Relaxed structures from a DFT study of interstitial Ga near the interface of amorphous Al2O3 on amorphous InGa3Zn2O8

They can include metastable forms and reference structures, such as a clean host or a free molecule. Learned potentials proposed many of the starting structures, and made any amorphous part.

A periodic cell (Al104Ga61In20O316Zn40, charge +3), relaxed in HSE06:
541
Lattice="11 11 0 -11 11 0 0 0 25.3497" pbc="T T T"
O 7.91 9.316 0.166
O -3.118 9.366 0.215
Ga -2.592 15.007 0.187
O 0.278 9.9 0.309
O 0.281 20.877 0.331
Ga -2.626 4.135 0.423
In 2.549 14.926 0.437
In 2.558 3.88 0.491
O 5.635 7.182 0.6
Zn 3.558 11.656 0.649
O -5.42 7.194 0.654
Zn 7.57 11.233 0.667
Zn -7.395 11.647 0.713
Zn -3.439 11.312 0.76
Ga -1.398 20.066 0.921
Ga 3.483 7.357 0.978
Ga -1.41 9.084 0.951
Ga -5.443 16.233 0.959
Ga 5.527 16.244 0.954
Ga 3.473 18.358 0.974
O 3.711 5.481 1.121
O -2.011 16.539 1.084
O 1.532 18.704 1.139
O -1.959 5.633 1.23
O 1.559 7.747 1.182
O -5.173 14.158 1.194
O 5.841 14.159 1.207
O 3.683 16.487 1.153
In 0.021 17.178 1.166
In 0.081 6.23 1.311
O -2.01 13.888 1.523
O 2.966 13.281 1.635
Zn -0.064 13.885 1.582
O -2.029 2.941 1.674
O -7.714 10.06 1.735
O 3.305 10.094 1.722
O 0.338 12.01 1.713
O -7.978 13.265 1.71
O 0.342 0.988 1.82
Zn -0.08 2.872 1.777
Zn -9.556 9.638 1.937
Zn 1.455 9.713 1.915
O 8.99 10.518 2.127
O -2.02 10.565 2.147
O 6.291 11.312 2.15
O -4.738 11.329 2.2
O 0.818 15.463 2.246
O 0.831 4.47 2.342
O -1.082 18.773 2.272
O -1.076 7.855 2.366
Ga -4.967 13.077 2.628
Ga 6.076 13.051 2.612
O 3.999 7.816 2.738
O -4.992 5.511 2.773
O -7.042 7.805 2.757
O -4.987 16.52 2.772
Zn -2.661 17.386 2.751
Zn -2.62 6.467 2.885
O -3.748 8.015 3.073
O 7.291 7.987 3.07
Ga -0.697 11.406 3.135
Ga 10.269 11.338 3.199
Ga -5.365 7.276 3.342
Zn -2.282 14.6 3.272
Zn -2.331 3.645 3.413
Ga 5.663 7.289 3.359
Ga 3.893 9.864 3.434
Ga 2.858 13.008 3.429
Ga -7.134 9.837 3.454
In -3.709 10.012 3.501
In 7.31 9.996 3.458
Ga -8.158 12.995 3.494
O 0.406 9.886 3.612
O 0.375 20.8 3.61
O 0.977 6.741 3.839
O 4.679 13.52 3.838
O 0.971 17.695 3.821
O -3.697 13.403 3.914
O -6.335 13.532 3.877
Zn -6.19 15.571 3.912
Zn 4.819 15.555 3.913
Ga -0.278 19.03 3.937
Ga -0.23 8.123 3.997
O 7.279 13.376 3.97
Ga 1.287 15.791 4.023
Ga 1.31 4.824 4.092
O -8.122 11.317 4.128
O 2.915 11.345 4.105
O -0.997 1.846 4.3
Zn 2.841 7.136 4.269
O -1.009 12.868 4.26
O -2.29 16.197 4.265
Zn 2.815 18.104 4.288
O -2.315 5.245 4.374
O -5.571 9.726 4.399
O 5.458 9.73 4.373
O 1.772 13.942 4.525
O 1.783 2.955 4.598
O 3.124 16.185 4.643
O 3.135 5.222 4.653
O 8.683 10.653 4.919
O -8.032 8.878 5.013
O 3.002 8.907 4.998
O -2.349 10.665 4.96
Zn -9.378 10.301 5.127
Zn 1.669 10.348 5.131
O -5.834 7.187 5.157
O 5.184 7.202 5.163
Ga -2.697 12.501 5.221
Ga 8.318 12.481 5.26
Ga -5.526 13.437 5.587
Ga 5.502 13.409 5.557
O -5.076 15.236 5.606
O 5.919 15.221 5.625
O -0.978 18.969 5.595
O -0.911 8.034 5.664
O 0.546 4.718 5.817
O 0.537 15.69 5.767
Zn -0.304 2.937 5.888
Zn -0.325 13.935 5.875
Ga -6.381 8.812 5.972
Ga 4.66 8.844 5.964
O -4.362 12.131 6.111
O 6.663 12.114 6.149
In -3.176 15.966 6.179
In -3.21 4.984 6.279
Zn 4.83 5.837 6.422
Zn 4.805 16.826 6.416
O -2.239 2.845 6.517
In 2.444 3.856 6.543
O -2.257 13.841 6.499
In 2.446 14.852 6.479
Zn -0.228 6.335 6.632
Zn -0.234 17.312 6.585
In 9.107 9.515 6.682
In -1.88 9.564 6.722
O 0.66 10.293 6.719
O 4.043 13.417 6.711
O 0.604 21.277 6.706
O -6.958 13.427 6.75
O -6.458 10.405 6.987
O 4.564 10.429 6.987
O 7.089 9.129 7.207
O -3.892 9.155 7.252
Ga -4.694 10.793 7.384
O 0.951 13.491 7.44
O 0.955 2.494 7.459
O -1.798 5.739 7.494
Ga 6.335 10.785 7.45
O -1.793 16.675 7.45
O 1.357 18.04 7.451
O 1.335 7.061 7.555
O 3.639 5.075 7.733
O -4.695 5.994 7.654
Zn 1.523 11.64 7.747
O 3.626 16.051 7.728
O -4.664 16.96 7.655
O -6.768 8.012 7.775
O 4.256 8.032 7.765
Ga 0.89 8.768 7.823
Zn -9.531 11.619 7.758
Ga 0.879 19.729 7.775
O 8.81 11.216 8.087
O -2.14 11.26 8.084
Ga 4.432 12.923 8.431
O -0.884 19.759 8.394
O -0.863 8.899 8.501
Ga -6.574 12.89 8.459
In -2.964 13.203 8.492
In 8.036 13.214 8.491
Zn 2.942 6.709 8.687
Ga -7.142 9.746 8.657
Ga 3.888 9.768 8.654
O -4.887 12.143 8.698
O 6.113 12.181 8.714
Zn 2.889 17.668 8.681
In -4.822 7.795 8.793
In 6.19 7.783 8.774
O -7.872 11.694 8.861
O 3.146 11.725 8.868
O -8.952 9.442 8.953
O 2.091 9.455 8.987
Ga -5.532 15.802 8.971
Ga 5.457 15.805 8.962
O -3.859 3.995 9.056
O -3.866 14.96 9.126
Ga 0.379 2.76 9.237
Ga 0.374 13.722 9.222
Zn -2.227 16.135 9.236
Zn -2.186 5.151 9.271
O -1.346 3.232 9.523
O -1.342 14.209 9.534
O -5.528 9.671 9.634
O 5.53 9.717 9.59
O 0.246 0.872 9.67
O 0.261 11.854 9.706
O -6.513 14.266 9.664
O 4.483 14.277 9.665
O 1.635 3.96 9.848
Ga -1.407 10.926 9.79
Ga 9.564 10.979 9.794
Ga -1.486 7.897 9.907
O 1.618 14.909 9.876
O -3.2 18.211 9.949
Ga -1.494 18.856 9.853
O -6.108 6.264 9.974
O 4.892 6.281 9.954
O -3.187 7.235 9.954
O -0.798 6.275 10.312
Zn -9.089 11.018 10.339
O -0.847 17.221 10.303
Zn 1.952 11.041 10.355
Zn -4.723 11.232 10.563
Zn 6.279 11.295 10.583
O -2.787 12.009 10.565
O 8.212 12.06 10.565
O 2.251 17.83 10.693
Ga 3.085 3.322 10.846
O 2.36 6.924 10.78
Ga 3.093 14.309 10.866
O -1.258 20.453 10.895
O -1.281 9.451 11.003
In 0.834 5.452 11.191
In 0.755 16.355 11.193
O -8.051 9.79 11.361
O 3.027 9.851 11.385
O -8.572 12.718 11.511
In -1.863 2.696 11.645
O 2.435 12.721 11.564
In -1.869 13.635 11.632
Zn -3.323 6.319 11.737
Ga 4.243 6.449 11.721
Ga 4.301 17.368 11.739
Zn -3.336 17.326 11.762
Ga 2.175 19.269 11.9
O -0.046 3.666 12.009
O 3.534 4.666 12.04
Ga 2.226 8.378 12.006
O -2.898 4.488 12.134
O -5.73 11.974 12.076
O 5.349 12.048 12.125
O -0.026 14.489 12.078
O 3.539 15.623 12.093
O -2.831 15.477 12.166
O -5.049 6.979 12.403
O 5.92 6.994 12.403
Zn -7.375 11.118 12.566
Zn 3.698 11.202 12.583
O -0.71 1.163 12.735
Ga -1.217 20.042 12.715
Ga 1.082 1.508 12.805
Ga -1.198 8.99 12.826
O -0.749 12.043 12.824
Ga 1.049 12.479 12.831
O -2.644 18.889 12.93
O 0.556 19.261 12.893
O -2.579 7.777 13.009
O 0.599 8.334 12.979
O 3.407 18.447 13.046
O 3.439 7.55 13.144
O 0.828 5.677 13.3
O 0.654 16.583 13.278
Ga -4.906 12.851 13.409
Ga 6.604 8.32 13.537
Ga 6.184 12.868 13.508
O -3.055 13.029 13.539
Ga -4.336 8.243 13.572
O -9.085 11.022 13.562
O 2.003 11.049 13.588
O 8.038 13.172 13.616
Al 0.177 4.115 13.747
O -5.024 14.66 13.717
Al -3.187 4.112 13.844
Zn 4.11 4.214 13.776
O 5.972 14.677 13.759
Al 0.12 15.01 13.837
Al -3.198 15.078 13.839
Zn 4.113 15.157 13.848
O -4.401 10.048 13.864
O 6.457 10.081 13.942
O 1.374 2.825 13.991
O 1.28 13.702 14.121
O 9.719 10.062 14.227
Al 0.682 18.029 14.2
Al 0.775 7.091 14.282
Ga -1.846 11.766 14.329
O -1.375 9.966 14.391
O -1.424 4.21 14.511
Ga 9.448 12.006 14.46
O -1.501 14.886 14.6
O -3.498 16.595 14.817
O -3.55 5.582 14.868
Al -7.329 7.502 14.874
Al 3.729 7.58 14.988
O 4.181 5.746 15.066
O -5.265 7.606 15.137
O -7.659 9.301 15.142
O -5.499 12.372 15.147
O 4.13 16.71 15.109
O 5.782 7.646 15.165
Al -9.03 10.458 15.217
Al 2.076 10.542 15.242
O 5.496 12.403 15.233
O -0.744 18.316 15.157
O -0.647 7.339 15.26
O 3.407 9.373 15.332
O 2.004 17.831 15.297
O 2.074 6.862 15.4
Al -4.574 10.851 15.391
O 3.29 3.458 15.504
Al 6.465 10.9 15.492
Al -2.192 6.518 15.631
O 3.263 14.46 15.647
Al -5.138 16.819 15.621
Al -5.18 5.79 15.686
Al -2.258 17.559 15.726
Al -1.097 20.044 15.661
O -0.434 1.976 15.783
Al 1.491 2.531 15.775
O 0.824 4.32 15.85
O 8.176 11.383 15.803
O 0.762 15.338 15.803
Al 2.521 5.15 15.873
Al -1.042 9.011 15.917
O -2.932 11.43 15.944
Al 1.531 13.569 15.883
Al 2.436 16.17 15.917
O 0.662 9.747 16.035
O -2.715 8.216 16.078
O -8.713 11.965 16.052
O -2.69 19.293 16.129
O 0.55 20.677 16.089
O 2.357 12.021 16.167
Al -6.213 13.735 16.166
Al -1.024 3.729 16.273
O -0.31 12.992 16.329
Al 4.791 13.705 16.322
Al -1.064 14.698 16.383
O -5.156 15.149 16.483
O -5.28 9.782 16.567
O 5.819 15.136 16.582
O -2.703 3.06 16.679
Al -4.37 8.209 16.745
O 5.762 9.837 16.716
Al 6.63 8.246 16.776
Al -6.951 9.331 16.801
O -1.871 5.328 16.924
O -1.89 16.295 16.94
O -7.021 7.611 17.02
Al 4.084 9.385 17.032
O -2.794 13.975 16.991
O 4.049 7.637 17.075
O -4.292 6.377 17.206
Al 8.277 12.416 17.238
O -4.218 17.386 17.153
Al -3.561 4.499 17.269
Al -3.616 15.513 17.299
Al -3.04 12.332 17.482
O 2.612 5.273 17.622
O -8.186 10.148 17.624
O -6.64 12.939 17.635
O 2.363 16.364 17.68
O 1.625 2.595 17.753
Al 1.129 9.692 17.764
O 2.861 10.319 17.813
Al 1.042 20.604 17.84
Al -8.29 12.012 17.902
O 6.785 12.118 17.948
O 4.35 13.03 17.91
O 1.663 13.654 17.879
Al 2.768 12.158 18.035
Al 2.825 6.954 18.144
O -0.821 9.177 18.068
Al 0.001 12.875 18.125
O -0.551 3.564 18.158
O 1.415 8.023 18.201
O -0.516 14.689 18.247
Al 2.832 17.998 18.184
O -4.395 11.636 18.336
O 1.315 18.88 18.283
Al 1.263 4.338 18.402
O 9.51 11.945 18.4
O -0.736 20.181 18.441
Al 0.047 1.879 18.501
O 6.913 8.447 18.527
O -4.096 8.511 18.479
O 0.619 11.219 18.561
O -10.027 11.255 18.595
Al 1.274 15.32 18.643
O 0.267 5.806 18.693
O -1.708 12.185 18.776
Al -1.422 5.109 18.896
Al -3.665 6.82 18.929
Al -0.213 7.512 18.922
O -3.353 4.751 19.032
O -3.48 15.827 19.041
Al -3.714 17.765 18.969
O -1.923 6.895 19.088
Al 5.665 12.675 19.079
Al -1.528 16.019 19.098
Al -5.812 12.524 19.16
O -1.929 17.796 19.247
Al -0.254 18.581 19.22
Al -1.375 10.367 19.316
Al 9.477 10.46 19.386
O 4.535 9.129 19.46
O -6.287 9.355 19.531
Al -4.552 9.963 19.474
Al 6.271 9.731 19.61
O -7.527 11.952 19.639
O 0.208 16.626 19.56
O 3.61 17.765 19.731
O 3.422 6.696 19.772
O 2.759 11.985 19.883
O 1.906 4.181 20.139
O -4.897 6.394 20.131
O 5.965 6.393 20.119
O 7.923 10.313 20.134
O 5.38 11.282 20.078
O -4.948 13.858 20.146
O 0.52 1.949 20.217
O -2.891 10.166 20.166
O 0.339 13.088 20.234
O 2.227 15.128 20.16
O 6.339 13.793 20.321
Al 1.148 11.246 20.398
Al 4.801 7.724 20.55
Al -6.009 7.829 20.516
Al 3.728 10.508 20.462
Al -9.97 11.223 20.473
Ga -1.479 13.191 20.48
Al -4.598 4.663 20.575
O -1.084 4.796 20.631
O 2.072 9.688 20.569
O -8.827 9.836 20.62
Al -7.13 10.496 20.649
O -5.278 11.388 20.602
O -1.691 15.007 20.634
Al -4.856 15.656 20.553
O 0.171 7.683 20.662
O 10.426 10.525 20.848
O -0.51 10.574 20.803
Al 3.203 16.474 20.84
Al 2.933 5.428 20.852
O 0.335 18.756 20.862
O 6.291 8.765 21.232
Al 1.276 3.001 21.332
O -4.622 8.703 21.287
Al 1.515 13.974 21.294
O 4.404 4.563 21.405
Al 0.007 6.042 21.381
O 4.607 15.546 21.383
Al 0.389 16.989 21.403
Al 1.772 8.181 21.525
Al -4.473 12.703 21.471
Al 1.887 19.323 21.608
O -7.249 8.272 21.846
Al -3.246 9.544 21.807
Al 7.654 9.729 21.795
O -2.672 12.815 21.82
Al 6.908 12.894 21.779
O 1.734 6.236 21.87
O 3.617 8.124 21.87
O 2.055 17.322 21.894
O -3.56 4.862 22.074
O -3.8 15.883 22.064
Al -1.797 4.245 22.175
O 1.1 11.588 22.201
O 8.568 13.417 22.154
O 0.474 15.099 22.23
Al -2.055 15.649 22.232
O 3.95 10.927 22.345
O -9.919 11.54 22.262
O -8.293 13.526 22.348
O 2.82 13.538 22.422
O -1.172 17.194 22.355
O 0.169 3.711 22.482
O -7.022 10.975 22.484
O 6.897 11.2 22.514
O -1.773 9.034 22.642
Al -0.242 10.225 22.557
Al -0.301 21.341 22.633
O 9.109 9.202 22.691
Al -6.794 14.381 22.708
O -1.096 6.019 22.79
O -5.279 13.441 22.845
Al 4.306 14.462 22.751
O -3.891 10.924 22.886
O 0.93 8.904 23.039
Al 2.591 11.837 23.022
O 5.81 13.584 22.955
Al -8.448 11.858 23.072
O 0.939 20.006 23.079
O -5.862 6.345 23.315
Al -4.272 5.753 23.439
O 5.036 6.395 23.36
Al -6.698 7.834 23.448
Al 5.37 10.813 23.406
Al -1.66 18.575 23.404
Al 4.262 7.914 23.464
Al -5.603 10.735 23.548
Al -2.568 12.053 23.476
Al -4.416 16.77 23.472
Al -1.639 7.492 23.556
O -0.975 11.388 23.844
Al 8.957 12.909 23.809
O -1.669 14.978 23.849
O -3.322 18.113 23.889
O -3.323 7.152 23.993
O 5.529 9.129 23.969
O 10.136 11.598 24.02
Al 0.128 14.93 23.958
O -5.536 9.067 24.075
O -1.638 3.7 24.195
Al 0.153 3.965 24.187
O -6.852 14.466 24.461
O 4.186 14.557 24.504
O 2.978 8.072 24.637
O 2.966 18.975 24.583
O -8.83 11.526 24.722
O 2.131 11.496 24.653
Al 1.142 8.435 24.793
O 5.09 11.839 24.809
O -3.396 12.847 24.8
Al -5.224 13.538 24.79
Al 5.796 13.526 24.822
O -4.285 15.607 24.84
O -0.616 18.679 24.839
Al 1.147 19.429 24.772
O -4.219 4.689 24.915
O -5.827 11.818 24.91
O 7.577 12.801 24.88
O 0.994 16.102 24.919
O 1.04 5.186 25.027
O -0.623 7.722 24.983
Al 6.686 8.192 24.97
O 0.477 13.538 24.95
Al -4.331 8.196 25.053
O 0.657 2.615 25.197
Al 0.439 11.725 25.212
Al 0.509 0.751 25.341
